compound & space group & method & result \\
\hline
MgTiAu2 & Fm-3m & r2SCAN & 3d orbital population per Ti atom (occupied states) 3.0; occupied Ti 3d band center relative to the Fermi level -1.87 eV; 5d orbital population per Au atom (occupied states) 9.7; occupied Au 5d band center relative to the Fermi level -5.20 eV \\
ZnScInS3 & Cmcm, No. 63 & r2SCAN & 3p orbital population per S atom (occupied states) 4.9; sulfur 3p band centre (filled states only, valence band top at zero) -2.93 eV \\
CsLu(BH4)4 & I41/a, No. 88 & r2SCAN & 5p orbital population per Cs atom (occupied states) 6.0; cesium 5p band centre (filled states only, valence band top at zero) -5.66 eV; 5d orbital population per Lu atom (occupied states) 1.8; lutetium 5d band centre (filled states only, valence band top at zero) -2.11 eV; 4f orbital population per Lu atom (occupied states) 14; lutetium 4f band centre (filled states only, valence band top at zero) -1.84 eV \\
Ca8Au2Bi & C2/m & r2SCAN & 5d orbital population per Au atom (occupied states) 9.8; occupied Au 5d band center relative to the Fermi level -4.95 eV; 6s orbital population per Bi atom (occupied states) 1.9; occupied Bi 6s band center relative to the Fermi level -11.04 eV; 6p orbital population per Bi atom (occupied states) 4.9; occupied Bi 6p band center relative to the Fermi level -2.62 eV \\
PdCuSn2 & P-3m1 & r2SCAN & 5p orbital population per Sn atom (occupied states) 2.6; occupied Sn 5p band center relative to the Fermi level -3.14 eV \\
Y4Ru3Pd & P4/mmm, No. 123 & r2SCAN & 4d orbital population per Y atom (occupied states) 2.0; occupied Y 4d band center relative to the Fermi level -1.90 eV; 4d orbital population per Ru atom (occupied states) 7.5; occupied Ru 4d band center relative to the Fermi level -1.48 eV; 4d orbital population per Pd atom (occupied states) 9.3; occupied Pd 4d band center relative to the Fermi level -3.25 eV \\
NbCuZn & P21/m, No. 11 & r2SCAN & 4d orbital population per Nb atom (occupied states) 4.6; occupied Nb 4d band center relative to the Fermi level -1.88 eV; 3d orbital population per Cu atom (occupied states) 9.8; occupied Cu 3d band center relative to the Fermi level -3.11 eV; 3d orbital population per Zn atom (occupied states) 9.9; occupied Zn 3d band center relative to the Fermi level -7.46 eV \\
Rh4Sn3P & Pm, No. 6 & r2SCAN & 4d orbital population per Rh atom (occupied states) 8.4; occupied Rh 4d band center relative to the Fermi level -2.62 eV; 5s orbital population per Sn atom (occupied states) 1.4; occupied Sn 5s band center relative to the Fermi level -7.74 eV; 5p orbital population per Sn atom (occupied states) 2.5; occupied Sn 5p band center relative to the Fermi level -3.41 eV \\
BaMgGaSn2 & I-4m2, No. 119 & r2SCAN & 5s orbital population per Sn atom (occupied states) 1.5; occupied Sn 5s band center relative to the Fermi level -7.35 eV; 5p orbital population per Sn atom (occupied states) 3.4; occupied Sn 5p band center relative to the Fermi level -2.50 eV \\
Ca3InSn3 & C2/m, No. 12 & r2SCAN & 5p orbital population per Sn atom (occupied states) 3.4; occupied Sn 5p band center relative to the Fermi level -2.34 eV \\
Y8GeP3Te4 & R-3m, No. 166 & r²SCAN+rVV10 & 4d orbital population per Y atom (occupied states) 2.1; 4s orbital population per Ge atom (occupied states) 1.3; occupied Ge 4s band center relative to the Fermi level -8.49 eV; 4p orbital population per Ge atom (occupied states) 3.3; occupied Ge 4p band center relative to the Fermi level -1.97 eV; 3p orbital population per P atom (occupied states) 4.0 \\
LaIrGa5 & P4/mmm, No. 123 & r2SCAN & 4s orbital population per Ga atom (occupied states) 1.1; occupied Ga 4s band center relative to the Fermi level -6.30 eV; 4p orbital population per Ga atom (occupied states) 1.9; occupied Ga 4p band center relative to the Fermi level -3.47 eV \\
LiEr2(SO4)2F3 & Pbcn, No. 60 & r2SCAN & 2p orbital population per F atom (occupied states) 5.6; fluorine 2p band centre (filled states only, valence band top at zero) -3.33 eV \\
Ba4PdBi & C2/c, No. 15 & r2SCAN & 6p orbital population per Bi atom (occupied states) 4.9; occupied Bi 6p band center relative to the Fermi level -2.01 eV \\
InGa3Sb4 & P-43m, No. 215 & r²SCAN+rVV10 & 5s orbital population per In atom (occupied states) 1.1; indium 5s band centre (filled states only, valence band top at zero) -6.11 eV; 5p orbital population per In atom (occupied states) 1.9; 4s orbital population per Ga atom (occupied states) 1.2; gallium 4s band centre (filled states only, valence band top at zero) -6.98 eV; 4p orbital population per Ga atom (occupied states) 2.0 \\
Sr2Pd2GaAl & Ibam & r2SCAN & 3p orbital population per Al atom (occupied states) 2.2; occupied Al 3p band center relative to the Fermi level -2.91 eV \\
Ca6Mg5Sn & Cmmm & r2SCAN & 5s orbital population per Sn atom (occupied states) 1.8; occupied Sn 5s band center relative to the Fermi level -7.11 eV; 5p orbital population per Sn atom (occupied states) 4.3; occupied Sn 5p band center relative to the Fermi level -1.74 eV \\
ScCo2SiC & Cmcm & r2SCAN & 3d orbital population per Sc atom (occupied states) 1.9; occupied Sc 3d band center relative to the Fermi level -3.04 eV; 3d orbital population per Co atom (occupied states) 7.9; occupied Co 3d band center relative to the Fermi level -2.56 eV; 3p orbital population per Si atom (occupied states) 3.0; occupied Si 3p band center relative to the Fermi level -4.13 eV \\
Ni5SnS2 & I4/mmm, No. 139 & r²SCAN+rVV10 & 3d orbital population per Ni atom (occupied states) 8.8; occupied Ni 3d band center relative to the Fermi level -2.23 eV; 5s orbital population per Sn atom (occupied states) 1.4; occupied Sn 5s band center relative to the Fermi level -9.04 eV; 5p orbital population per Sn atom (occupied states) 3.0; occupied Sn 5p band center relative to the Fermi level -4.87 eV \\
MgAl2GeN4 & I-42m, No. 121 & r2SCAN & 2p orbital population per N atom (occupied states) 4.6; nitrogen 2p band centre (filled states only, valence band top at zero) -2.13 eV \\
YBiCu2O2S2 & P4mm, No. 99 & r2SCAN & 4d orbital population per Y atom (occupied states) 1.3; yttrium 4d band centre (filled states only, valence band top at zero) -4.43 eV; 6s orbital population per Bi atom (occupied states) 1.8; bismuth 6s band centre (filled states only, valence band top at zero) -9.80 eV; 6p orbital population per Bi atom (occupied states) 1.4; bismuth 6p band centre (filled states only, valence band top at zero) -5.17 eV \\
Ba2Ca3Pd4 & P21/c, No. 14 & r2SCAN & 5p orbital population per Ba atom (occupied states) 6.0; occupied Ba 5p band center relative to the Fermi level -13.89 eV; 4d orbital population per Pd atom (occupied states) 9.7; occupied Pd 4d band center relative to the Fermi level -2.72 eV \\
CaLa2Cu & P4mm & r2SCAN & 5d orbital population per La atom (occupied states) 2.5; occupied La 5d band center relative to the Fermi level -1.03 eV; 4f orbital population per La atom (occupied states) 0.1; occupied La 4f band center relative to the Fermi level -0.81 eV; 3d orbital population per Cu atom (occupied states) 9.8; occupied Cu 3d band center relative to the Fermi level -2.94 eV \\
Ba2ZnSnTe5 & Cmc21, No. 36 & r²SCAN+rVV10 & 5p orbital population per Ba atom (occupied states) 6.0; occupied Ba 5p band center relative to the Fermi level -13.14 eV; 3d orbital population per Zn atom (occupied states) 10; occupied Zn 3d band center relative to the Fermi level -7.04 eV; 5s orbital population per Sn atom (occupied states) 1.6; occupied Sn 5s band center relative to the Fermi level -7.03 eV \\
LiGdP2S6 & P-1 & r2SCAN & 5d orbital population per Gd atom (occupied states) 1.7; 4f orbital population per Gd atom (occupied states) 7.1; gadolinium 4f band centre (filled states only, valence band top at zero) -4.56 eV; 3p orbital population per P atom (occupied states) 2.9; 3p orbital population per S atom (occupied states) 4.6; sulfur 3p band centre (filled states only, valence band top at zero) -2.34 eV \\
K4Co(PO4)2 & C2/m, No. 12 & r²SCAN+U & 3p orbital population per K atom (occupied states) 6.0; potassium 3p band centre (filled states only, valence band top at zero) -12.25 eV; 3d orbital population per Co atom (occupied states) 7.2; cobalt 3d band centre (filled states only, valence band top at zero) -2.50 eV; 3p orbital population per P atom (occupied states) 1.1; phosphorus 3p band centre (filled states only, valence band top at zero) -5.22 eV \\
Cu2Au8Al3 & Cmmm & r2SCAN & 3d orbital population per Cu atom (occupied states) 9.8; occupied Cu 3d band center relative to the Fermi level -2.59 eV; 5d orbital population per Au atom (occupied states) 9.7; occupied Au 5d band center relative to the Fermi level -5.06 eV; 3p orbital population per Al atom (occupied states) 2.4; occupied Al 3p band center relative to the Fermi level -4.77 eV \\
Ba2Al7Sn & P-4m2, No. 115 & r2SCAN & 5p orbital population per Ba atom (occupied states) 5.9; occupied Ba 5p band center relative to the Fermi level -13.90 eV; 3p orbital population per Al atom (occupied states) 2.3; occupied Al 3p band center relative to the Fermi level -3.05 eV; 5s orbital population per Sn atom (occupied states) 1.4; occupied Sn 5s band center relative to the Fermi level -7.71 eV \\
Ca6CuZn5 & Cmmm, No. 65 & r2SCAN & 3d orbital population per Cu atom (occupied states) 9.9; occupied Cu 3d band center relative to the Fermi level -2.62 eV; 3d orbital population per Zn atom (occupied states) 10; occupied Zn 3d band center relative to the Fermi level -7.17 eV \\
Au3InSb2 & I4/mmm, No. 139 & r2SCAN & 5s orbital population per Sb atom (occupied states) 1.8; occupied Sb 5s band center relative to the Fermi level -9.24 eV; 5p orbital population per Sb atom (occupied states) 3.4; occupied Sb 5p band center relative to the Fermi level -3.34 eV \\
YScPt6 & P4/mmm, No. 123 & r2SCAN & 4d orbital population per Y atom (occupied states) 2.2; occupied Y 4d band center relative to the Fermi level -3.37 eV; 3d orbital population per Sc atom (occupied states) 1.8; occupied Sc 3d band center relative to the Fermi level -3.10 eV; 5d orbital population per Pt atom (occupied states) 9.0; occupied Pt 5d band center relative to the Fermi level -3.19 eV \\
Ga2SnBi2 & I4/mmm & r²SCAN+rVV10 & 5p orbital population per Sn atom (occupied states) 2.3; occupied Sn 5p band center relative to the Fermi level -3.16 eV; 6s orbital population per Bi atom (occupied states) 1.8; occupied Bi 6s band center relative to the Fermi level -10.70 eV; 6p orbital population per Bi atom (occupied states) 2.9; occupied Bi 6p band center relative to the Fermi level -2.99 eV \\